formula  space group  system  method  remark  result
clean (110) surface of NiAl  -  C atom (bonded to H and 2 C, and to Ni of the surface) of intact adsorbed hexafluoroacetylacetone (enol), θ = 1.08 nm⁻²  r2SCAN+rVV10  -  C-H bond distance 1.09 Å; shortest C–C bond length 1.43 Å; length of the longest carbon–carbon bond 1.48 Å; r(C_ads–Ni_surf) 2.07 Å; z − z(top heavy atom of the adsorbate-free surface) 1.9 Å
amorphous SiO2 surface bearing 4.1 OH groups per nm²  -  reaction O-H* + Mo(NMe2)4 → O-Mo(NMe2)3* + HNMe2 (Mo(NMe2)4 = tetrakis(dimethylamido)molybdenum) at a full inhibitor layer of acetic acid (bound by AcOH + OH* → C2H3O2* + H2O; 3.4 per nm²), at a gas pressure of 10 Pa, in a 1.45 nm² simulation cell  transition-state theory on optB88-vdW//r2SCAN+rVV10  not checked against measurements; from a constrained structure, not a true saddle; one patch of a glass that a learned potential made; the slab has a lower form; with estimated vibrations  log10[k(250 °C)/s⁻¹] for the adsorbed precursor state reacting 3.2
a-InGaZnO4 at a low density of 5.24 g/cm³  -  Ga atom (bonded to 4 O at 1.86 to 1.92 Å), quenched, defect-free, sample ID 2  HSE06 on r2SCAN geometries  such values missed their lab check; a learned potential made the glass  ⁷¹Ga NMR quadrupolar coupling parameter C_Q 26.1 MHz
amorphous In-Ga-Zn oxide (In:Ga:Zn = 1:3:2)  -  Zn atom (bonded to 4 O; 3.45 Å from the defect) at interstitial H (charge -1; as a hydroxyl; nearest metals Zn at 2.5 Å, In at 2.7 Å, Ga at 2.8 Å, In at 2.8 Å and In at 3.0 Å)  HSE06 on r2SCAN geometries  such values missed their lab check; a learned potential made the glass; metals trap two of the electrons, and in HSE06 such forms are almost never as stable as charge +1; includes a lasting rearrangement of the glass  ⁶⁷Zn C_Q -31.1 MHz
Ga-on-Hf substitutional defect near the amorphous HfO2/amorphous InGaZn4O7 heterointerface  -  within a-HfO2, 6.1 Å beyond interface 1, first shell of 7 O  HSE  one site in one model  total spin magnetic moment (q = -1) 0.00 Bohr magnetons; shortest interatomic distance from the Ga atom to a bonded neighbour, O, charge state -1 1.871 Å; IAO-based partial atomic charge on Ga at total charge -1 1.03 e
HfO2 (orthorhombic, (100) orientation) on Al2O3 (amorphous)  -  O atom (bonded to 2 Al at 1.73 to 1.83 Å and 1 Hf at 2.15 Å; 0.6 Å into the amorphous Al2O3 from the interface) in a stack  r2SCAN ΔSCF on HSE06 geometries  atoms' shifts narrowly missed their lab check; one small model of the interface; the band offset between the layers probably has the wrong sign  ΔEB(O 1s) relative to the average in the orthorhombic HfO2 interior 0.11 eV
amorphous Al2O3 with 7.2 OH per nm²  -  reaction O-H* + Ru(PhEt)(Et-chd) → O-Ru(PhEt)(Et-chd·H)* (Ru(PhEt)(Et-chd) = (1-ethyl-1,4-cyclohexadiene)(ethylbenzene)ruthenium), 1.11 nm² cell  ωB97M-V//r2SCAN+rVV10  not checked against measurements; one patch of a glass that a learned potential made; the slab has a lower form  reaction energy from the separated reactants to the adsorbed products -0.43 eV
bare (110) face of tungsten  -  reaction [C5H4N]* + HfCl4 → Cl* + [C5H4N]HfCl3* at a full inhibitor layer of pyridine (bound by pyridine → C5H4N* + ½ H2; 4.7 per nm²), at a gas pressure of 10 Pa, in a 1.48 nm² simulation cell  transition-state theory on optB88-vdW//r2SCAN+rVV10  not checked against measurements; a higher saddle may lie on the way; with estimated vibrations  log10[k(250 °C)/s⁻¹] for the adsorbed precursor state reacting -2.1
reaction Co(acac)3(g) + 2 SiH2Cl2(g) → CoSi2(s) + 2 CH3CCH(g) + 3 CH2CO(g) + 3 CO(g) + 7/2 H2(g) + 4 HCl(g)  -  acac: acetylacetonate  ωB97M-V with measured sublimation enthalpies and rev-vdW-DF2's formation energy of the solid  this method missed its lab check  reaction enthalpy at 298 K 12.33 eV
Si2N2O  Cmc21  B on Si's site, charge +1, spin 1, about C1 symmetry, nucleus: N with 1 B at 1.65 Å and 2 Si at 1.80 to 1.82 Å, 2.66 Å from the atom with the most spin  HSE  -  ¹⁴N HFC principal value Aii (lowest in magnitude) -4.25 MHz; ¹⁴N A-tensor eigenvalue of intermediate magnitude -4.43 MHz; ¹⁴N HFC tensor principal value of greatest magnitude 51.5 MHz; core polarisation term of the ¹⁴N isotropic HFCC -18.7 MHz
orthorhombic B2 Ni1 W2  Immm  structure optimized with r2SCAN, axes chosen so that c > b > a  r2SCAN + Boltzmann transport with a constant relaxation time  this method missed its lab check on Hall coefficients for a constant mean free path  low-field ordinary Hall constant at 295 K for a field applied along the a direction (positive if hole-like) 9.40 ×10⁻¹⁰ m³/C; initial slope dρ_H/dB of the ordinary Hall resistivity for B ∥ b at 295 K (negative if electron-like) -4.73 ×10⁻¹⁰ m³/C; ordinary Hall coefficient R0 in the low-field limit (T = 295 K, H ∥ c, negative for electrons) 5.17 ×10⁻¹⁰ m³/C; directionally averaged low-field Hall coefficient R0 at T = 295 K 3.28 ×10⁻¹⁰ m³/C
otherwise H-covered Si(001)-2×1  -  band of the Si-H stretch of SiH bonded to three Si (2 modes per cell) at the reacting site after the step Cl* + H* → HCl(g) (with one atom from each of two neighbouring top atoms that aren't dimerised (SiH-Cl and SiH-H); each site atom also has an outer H), 2.4 nm² cell  r2SCAN+rVV10  the product may have lower forms  intensity-weighted average harmonic wavenumber 2153 1/cm; 0→1 transition wavenumber (Morse oscillator estimate) 2073 1/cm; vibrational wavenumber in the harmonic approximation with hydrogen exchanged for deuterium 1549 1/cm